Ag$_5$Pt$_7$ (P2/m) was studied in r2SCAN, where its cell length a equals 6.304 Å, its b lattice parameter equals 4.002 Å and its c-axis length equals 7.984 Å.
Within HSE06, O substituting for N (4-fold site) in LiCaMgSiN3 (C2/m) (1 in 12) is found to have a cell length a of 5.553 Å, a b lattice parameter of 9.694 Å, a c-axis length of 6.028 Å, an average nearest-neighbor distance at the doped site of 1.750 Å and a relative change in mean atomic volume of -0.527 %.